bixbyite indium oxide, C_O, total spin moment of 1 μB in the +3 charge state and 0 μB in the +2 charge state by DD-r2SCAN (remark: it has rearranged away from the named sites; a lower state was found; one charge is never the lowest (negative U); the host also self-traps holes; such barriers missed their lab check, and real ones can be far lower) → classical activation energy for hole capture at charge +2, from the CC diagram 0.49 eV
beta-silicon nitride in #176, (V_N–Hf_Si) defect complex, N site with 3 Si ligands, mean bond length 1.73 Å, net spin moment 1 μB when the charge is 0 and 0 μB when it is -1 by r2SCAN (remark: such barriers missed their lab check, and real ones can be far lower) → height of the crossing point above the initial-state minimum in the configuration coordinate diagram, electron capture at q = 0 1.29 eV, Eb (Marcus), electron capture, q = 0 1.21 eV, classical activation energy for hole capture at charge -1, from the CC diagram 1.14 eV, Eb (Marcus), hole capture, q = -1 0.96 eV
rutile titanium dioxide in #136, Au_Ti, total spin moment of 0 μB in the -1 charge state and 1 μB in the -2 charge state by r2SCAN (remark: depends on the cell's size; the host also self-traps holes; a lower state was found; such barriers missed their lab check, and real ones can be far lower) → classical activation energy for hole capture at charge -2, from the CC diagram 0.16 eV, Eb (Marcus), hole capture, q = -2 0.21 eV
β-Ga2O3 in C2/m, Au on Ga's site, on the Ga site with 6 O neighbours at a mean 2.00 Å, net spin 0 μB at charge +2 and 1 μB at charge +1 by DD-r2SCAN (remark: from an extrapolated curve; such barriers missed their lab check, and real ones can be far lower) → height of the crossing point above the initial-state minimum in the configuration coordinate diagram, electron capture at q = +2 1.51 eV
zinc-blende GaAs in F-43m, W on Ga's site, net spin 2 μB at charge +1 and 1 μB at charge 0 by r2SCAN (remark: the spin is unsure; from an extrapolated curve; such barriers missed their lab check, and real ones can be far lower) → height of the crossing point above the initial-state minimum in the configuration coordinate diagram, electron capture at q = +1 0.06 eV
HZO in #7, Ag_Hf, total spin moment of 1 μB in the -2 charge state and 0 μB in the -3 charge state by HISS (remark: such barriers missed their lab check, and real ones can be far lower) → height of the crossing point above the initial-state minimum in the configuration coordinate diagram, electron capture at q = -2 0.78 eV, Eb (Marcus), electron capture, q = -2 0.79 eV
tetragonal strontium titanate, Ag_Ti, total spin moment of 1 μB in the -2 charge state and 0 μB in the -3 charge state by DD-r2SCAN (remark: depends on the cell's size; may include a distortion of the host itself; such barriers missed their lab check, and real ones can be far lower) → height of the crossing point above the initial-state minimum in the configuration coordinate diagram, electron capture at q = -2 0.03 eV, Eb (Marcus), electron capture, q = -2 0.02 eV, Eb (Marcus), hole capture, q = -3 0.48 eV
alpha-quartz silica in #154, (Zr_Si–Zr_Si) defect complex, total spin moment of 1 μB in the +1 charge state and 0 μB in the 0 charge state by r2SCAN (remark: it has rearranged away from the named sites; the pair isn't bound at some charges; from an extrapolated curve; such barriers missed their lab check, and real ones can be far lower) → classical activation energy for hole capture at charge 0, from the CC diagram 0.47 eV, Eb (Marcus), hole capture, q = 0 0.42 eV
sapphire (alumina), Re_Al, total spin moment of 2 μB in the +2 charge state and 3 μB in the +1 charge state by HISS (remark: such barriers missed their lab check, and real ones can be far lower) → classical activation energy for hole capture at charge +1, from the CC diagram 0.36 eV, Eb (Marcus), hole capture, q = +1 0.26 eV
baddeleyite-type hafnium oxide, (Si_Hf–Si_Hf) defect complex, total spin moment of 1 μB in the -1 charge state and 0 μB in the -2 charge state by HISS (remark: one charge is never the lowest (negative U); such barriers missed their lab check, and real ones can be far lower) → height of the crossing point above the initial-state minimum in the configuration coordinate diagram, electron capture at q = -1 0.01 eV, Eb (Marcus), electron capture, q = -1 0.02 eV
magnesium oxide, Co_Mg, total spin moment of 1 μB in the +2 charge state and 0 μB in the +1 charge state by HISS (remark: the spin is unsure; such barriers missed their lab check, and real ones can be far lower) → classical activation energy for hole capture at charge +1, from the CC diagram 0.03 eV, Eb (Marcus), hole capture, q = +1 0.03 eV
hexagonal lanthanum oxide, Sb_La, total spin moment of 1 μB in the +1 charge state and 0 μB in the 0 charge state by HSE06 (remark: one charge is never the lowest (negative U); such barriers missed their lab check, and real ones can be far lower) → height of the crossing point above the initial-state minimum in the configuration coordinate diagram, electron capture at q = +1 0.97 eV, Eb (Marcus), electron capture, q = +1 1.07 eV
zinc-blende GaSb in F-43m, vacancy of Sb, net spin 0 μB at charge +1 and 1 μB at charge 0 by DD-r2SCAN (remark: one charge is never the lowest (negative U); the carrier changes its orbital on the way; one vibration describes it poorly; from an extrapolated curve; such barriers missed their lab check, and real ones can be far lower) → height of the crossing point above the initial-state minimum in the configuration coordinate diagram, electron capture at q = +1 0.01 eV
zinc telluride, Sc_Zn, total spin moment of 0 μB in the +1 charge state and 1 μB in the 0 charge state by HISS (remark: such barriers missed their lab check, and real ones can be far lower) → height of the crossing point above the initial-state minimum in the configuration coordinate diagram, electron capture at q = +1 0.71 eV, Eb (Marcus), electron capture, q = +1 0.64 eV, Eb (Marcus), hole capture, q = 0 2.46 eV
silicon, (Clᵢ–C_Si) defect complex, total spin moment of 1 μB in the 0 charge state and 0 μB in the -1 charge state, with a metastable structure in the 0 charge state by HSE06 (remark: it has rearranged away from the named sites; such barriers missed their lab check, and real ones can be far lower) → height of the crossing point above the initial-state minimum in the configuration coordinate diagram, electron capture at q = 0 0.02 eV, Eb (Marcus), electron capture, q = 0 0.01 eV, Eb (Marcus), hole capture, q = -1 0.59 eV
germanium, (P_Ge–P_Ge) defect complex, total spin moment of 0 μB in the +2 charge state and 1 μB in the +1 charge state by DD-r2SCAN (remark: the pair isn't bound at some charges; such barriers missed their lab check, and real ones can be far lower) → classical activation energy for hole capture at charge +1, from the CC diagram 0.06 eV
aluminum arsenide, V_As, total spin moment of 1 μB in the 0 charge state and 0 μB in the -1 charge state by r2SCAN (remark: one charge is never the lowest (negative U); from an extrapolated curve; such barriers missed their lab check, and real ones can be far lower) → height of the crossing point above the initial-state minimum in the configuration coordinate diagram, electron capture at q = 0 0.01 eV, classical activation energy for hole capture at charge -1, from the CC diagram 0.40 eV
gallium nitride, (Cd_Ga–Ca_Ga) defect complex, total spin moment of 1 μB in the -1 charge state and 0 μB in the -2 charge state, with a metastable structure in the -2 charge state by HSE06 (remark: the pair isn't bound at some charges; from an extrapolated curve; such barriers missed their lab check, and real ones can be far lower) → classical activation energy for hole capture at charge -2, from the CC diagram 0.44 eV
4H-SiC in P63mc, As on Si's site next to Sc on Si's site, on the hexagonal site of Si and the quasi-cubic site of Si, net spin 1 μB at charge +1 and 0 μB at charge 0 by r2SCAN (remark: one charge would lose its carrier to a band; such barriers missed their lab check, and real ones can be far lower) → classical activation energy for hole capture at charge 0, from the CC diagram 0.08 eV, Eb (Marcus), hole capture, q = 0 0.08 eV
aluminum nitride, Mn_Al, total spin moment of 4 μB in the 0 charge state and 5 μB in the -1 charge state by HISS (remark: from an extrapolated curve; such barriers missed their lab check, and real ones can be far lower) → classical activation energy for hole capture at charge -1, from the CC diagram 1.05 eV
C-type yttrium oxide, Bi_Y, Y site with 6 O ligands, mean bond length 2.28 Å, net spin moment 1 μB when the charge is +1 and 0 μB when it is 0 by HSE06 (remark: one charge is never the lowest (negative U); such barriers missed their lab check, and real ones can be far lower) → height of the crossing point above the initial-state minimum in the configuration coordinate diagram, electron capture at q = +1 1.94 eV, Eb (Marcus), electron capture, q = +1 2.15 eV
hafnium silicate in #141, Cu_Hf, total spin moment of 1 μB in the -2 charge state and 0 μB in the -3 charge state by HSE06 (remark: such barriers missed their lab check, and real ones can be far lower) → height of the crossing point above the initial-state minimum in the configuration coordinate diagram, electron capture at q = -2 0.26 eV, Eb (Marcus), electron capture, q = -2 0.23 eV
rutile germanium dioxide, Au_Ge, total spin moment of 1 μB in the 0 charge state and 2 μB in the -1 charge state by HISS (remark: from an extrapolated curve; such barriers missed their lab check, and real ones can be far lower) → classical activation energy for hole capture at charge -1, from the CC diagram 0.75 eV
wurtzite beryllium oxide in #186, Hᵢ, total spin moment of 1 μB in the 0 charge state and 0 μB in the -1 charge state by DD-r2SCAN (remark: one charge is never the lowest (negative U); such barriers missed their lab check, and real ones can be far lower) → height of the crossing point above the initial-state minimum in the configuration coordinate diagram, electron capture at q = 0 1.20 eV, Eb (Marcus), electron capture, q = 0 0.85 eV, classical activation energy for hole capture at charge -1, from the CC diagram 1.79 eV, Eb (Marcus), hole capture, q = -1 1.01 eV